First-principles data

## Si3C2Ge (P3m1), at 3 GPa
rev-vdW-DF2 results
V/N: 13.5 Å³ per atom

## ordered CdS0.5Se0.5 (I2_12_12_1), (001) biaxial strain, ε = +1%
r²SCAN results
d_max from S to its first coordination shell: 2.566 Å
strain along the (001) plane normal: -1.503 %

## MnFeCo2Ni4 (Pmm2)
GGA-PBEsol results
d_max from Mn to its first coordination shell: 2.495 Å

## Ba (I4/mmm)
PET-OMat-S (machine-learned potential) results
Hill shear modulus: 8.15 GPa
polycrystalline Young's modulus (Hill): 18.22 GPa
structural energy difference ΔE relative to the bcc phase: -2.76 meV per atom
νH: 0.118
measured: Ba (Im-3m): shear modulus = 4.84 GPa; Ba (bcc (A2), Im-3m): Poisson's ratio = 0.276; Ba (bcc, Im-3m): Young's modulus = 12.8 GPa (300 K, annealed)

## RuNiSi (F-43m)
PET-OMat-S (machine-learned potential) results
enthalpy of formation: 0.07 eV per atom

## ordered Sc0.8Ga0.2N (R-3m)
GGA-PBEsol results
calculated band gap: 0.33 eV

## LaPd2As2 (P4/mmm)
LDA results
DOS within ~0.2 eV of EF: 0.383 states/eV per atom

## PbClBr (P4/nmm)
LDA results
minimum optical phonon frequency ω_min at the Γ point (imaginary modes negative): 33.66 1/cm
average electronic part of the relative permittivity: 5.515
static refractive index n(0) averaged over directions: 2.349

## trigonal Se (P3121)
PBE+D3(BJ) results
remark: doubtful: it relaxed to a cell whose proportions differ from the given one's by over 8%
ΔE relative to P3221: -0.01 meV per atom

## AuAlSe2 (Pmn2_1), -1.2% axial strain in the [100] direction
PBE+D3(BJ) results
lattice parameter a: 3.880 Å
lattice parameter b: 10.89 Å
c lattice constant: 4.408 Å
density ρ: 6.811 g/cm^3
mean NN distance: 2.445 Å
shortest Se–neighbor distance in the first coordination shell: 2.369 Å

## Hf2Ti2AlN5 (Imm2)
GGA-PBEsol results
V/N: 10.1 Å³ per atom

## Ba2NbSnO6 (P4/mmm)
SevenNet-l3i5 (machine-learned potential) results
minimum optical phonon frequency ω_min at the Γ point (imaginary modes negative): 74.36 1/cm